Simulation summary

Calculations on a near-interface V_Si at the polar faces of 4H-SiC under nitrided SiO2 (1.3 Å into the 4H-SiC from interface 2, the C face, (000-1), of 4H-SiC against nitrided SiO2, at a site bonded to 2 C + 2 N) with TASK (remark: one site in one model; shallow levels aren't counted; the defect moves or rebonds away from this site; includes a wider rearrangement of the stack) yield a most stable defect charge state at the valence-band edge of 4H-SiC of 2 e and an equilibrium defect charge with EF aligned to the bottom of the conduction band of 4H-SiC of -3 e.